DFT results

When C2As2F12N2Te4 (space group P21/c) (pressurized to 8 GPa) is calculated with BEEF-vdW (remark: doubtful), the hole effective mass mh* harmonically averaged over directions is 1.380 m_e.

We ran rev-vdW-DF2 on ordered W0.25Mo0.75Se2 (space group P-6m2) (-1% isotropic strain within the (0001) plane) and found that its hole effective mass mh* harmonically averaged over directions is 1.118 m_e, its strain energy is 2.954 meV atom⁻¹ and its half-trace of the in-plane stress tensor (compression negative) is -2.233 GPa.

When Hf2N2Se (space group P63/mmc) (+0.8% isotropic strain within the (0001) plane) is calculated with mBJ, the hole effective mass mh* harmonically averaged over directions is 0.475 m_e.

When ordered Cs0.4Na0.2Li0.4Br (space group P-1) is calculated with TASK (remark: doubtful), the hole effective mass mh* harmonically averaged over directions is 1.665 m_e.

When MgPb2Sn2Te5 (space group R3m) is calculated with PBEsol (remark: doubtful: the gap is so narrow that the bands may be inverted), the hole effective mass mh* harmonically averaged over directions is 0.090 m_e.

We ran r2SCAN on MgHfO3 (space group P4mm) (remark: doubtful) and found that its hole effective mass mh* harmonically averaged over directions is 1.737 m_e.

We ran PBEsol on Pb3CdS3Se (space group R3m) and found that its hole effective mass mh* harmonically averaged over directions is 0.314 m_e.

We ran mTASK on α-Mg2C3 (pressurized to 6 GPa) and found that its hole effective mass mh* harmonically averaged over directions is 1.180 m_e and its median of the energy distribution of optical transitions is 6.102 eV.

When ZnAt2 (space group P63mc) is calculated with r2SCAN+rVV10, the hole effective mass mh* harmonically averaged over directions is 0.480 m_e.

We ran GLLB-SC on chalcopyrite LiGaTe2 and found that its hole effective mass mh* harmonically averaged over directions is 0.397 m_e.

When ordered Cs0.5K0.5HBr2 (space group I422) is calculated with OFR2 (remark: doubtful), the hole effective mass mh* harmonically averaged over directions is 1.092 m_e.

When palmierite-type K2PbMo2O8 is calculated with PBEsol, the hole effective mass mh* harmonically averaged over directions is 0.981 m_e.

When LiSnCl3 (space group Pm) is calculated with PBEsol, the hole effective mass mh* harmonically averaged over directions is 2.271 m_e, the polycrystalline shear modulus in the Voigt-Reuss-Hill approximation is 4.35 GPa, the modulus of elasticity (Hill average) is 11.72 GPa, the ν (Hill average) is 0.347 and the vL (polycrystal) is 2.571 km s⁻¹.

When V2AgO6 (space group P-1) is calculated with r2SCAN (remark: doubtful), the hole effective mass mh* harmonically averaged over directions is 4.023 m_e.

We ran r2SCAN on Cu6SnMoS8 (space group F-43m) and found that its hole effective mass mh* harmonically averaged over directions is 0.521 m_e.

When ordered CdSe0.2Te0.8 (space group I-4) is calculated with r2SCAN+D3(BJ), the hole effective mass mh* harmonically averaged over directions is 0.211 m_e.